InGaZnO<sub>4</sub> (amorphous, low density, 5.24 g/cm³), Zn atom (bonded to 4 O; to 5 O without the defect; 4.00 Å from the defect) at an O vacancy holding one H (charge +1; as H on metal; the missing O was bonded to 2 In and 1 Ga; nearest metals In at 2.0 Å, Ga at 2.0 Å, In at 2.1 Å, Ga at 3.0 Å and In at 3.5 Å)
functional: HSE06 on r²SCAN geometries
remark: such values missed their lab check; a learned potential made the glass
electric quadrupole interaction constant C_Q(⁶⁷Zn): 23.0 MHz